AuMoPd<sub>2</sub> in P4/mmm | PBEsol + SOC | resistivity at 300 K (a): 8.5 μΩ cm | resistivity at 300 K (c): 13 μΩ cm
MgHgSi2P4 in I-4 | r2SCAN meta-GGA | largest shear thickness coupling k2: 0.7 % | largest clamped film e31f: 0.23 C/m² | largest harvesting figure: 0.5 GPa
La<sub>4</sub>N<sub>2</sub>SeTe<sub>2</sub> in C2/m, 600 K | r2SCAN+rVV10 | median free path (heat carriers): 7.4 nm | median speed (heat carriers): 2.0 km/s | median lifetime (heat carriers): 4.4 ps
O<sub>5</sub>Si<sub>2</sub>Sr in Cmce | r2SCAN meta-GGA | highest polar longitudinal frequency: 1123 cm-1
BiScTe<sub>3</sub> in R3m | r2SCAN + SOC (remark: The undoped crystal's own electrons and holes change the coefficient by 10 μV/K or more up to 10¹⁹ per cm³ at 300 K, up to 10¹⁹ at 600 K and up to 10²⁰ at 900 K, and the second set's often at heavier doping and lower temperature too. Those values hang on the gap, and on giving electrons and holes the same relaxation time. r2SCAN usually makes a gap too narrow. HSE06 gives these bands a gap of 0.03 eV) | undoped conductivity over relaxation time (a, 300 K): 0.88 ×10¹⁸ per Ω m s | undoped conductivity over relaxation time (a, 600 K): 2.3 ×10¹⁸ per Ω m s | undoped conductivity over relaxation time (a, 900 K): 4.4 ×10¹⁸ per Ω m s | undoped conductivity over relaxation time (c, 300 K): 0.26 ×10¹⁸ per Ω m s | undoped conductivity over relaxation time (c, 600 K): 0.71 ×10¹⁸ per Ω m s | undoped conductivity over relaxation time (c, 900 K): 1.3 ×10¹⁸ per Ω m s
columbite copper niobate, 300 K | r2SCAN meta-GGA | lattice thermal conductivity: 4.7 W/(m K) | isotopically pure lattice thermal conductivity: 4.7 W/(m K) | lattice thermal conductivity in 100 nm grains: 3.7 W/(m K) | lattice thermal diffusivity: 1.7 mm²/s | isochoric heat capacity: 2.77 MJ/(m³ K) | heat capacity weighted anharmonic linewidth percent of frequency: 1.9
La<sub>2</sub>O<sub>5</sub>Re in I4/m | r2SCAN meta-GGA | mean phonon frequency (La): 132 cm-1 | mean phonon frequency (Re): 200 cm-1 | mean phonon frequency (O): 395 cm-1
O<sub>5</sub>Pr<sub>2</sub>S<sub>2</sub>Ti<sub>2</sub> in I4/mmm, free carriers (electrons) | r2SCAN + SOC (remark: The undoped crystal's own electrons and holes change the coefficient by 10 μV/K or more up to 10¹⁸ per cm³ at 900 K, and the second set's often at heavier doping and lower temperature too. Those values hang on the gap, and on giving electrons and holes the same relaxation time. r2SCAN usually makes a gap too narrow. In the DFT code and without spin-orbit coupling, HSE06 gives these bands a gap of 2.05 eV) | Seebeck coefficient at 900 K (doping 1e+18 per cm³): -638 μV/K | Seebeck coefficient at 900 K (doping 1e+19 per cm³): -474 μV/K | Seebeck coefficient at 900 K (doping 1e+20 per cm³): -276 μV/K | Seebeck coefficient at 900 K (doping 1e+21 per cm³): -93 μV/K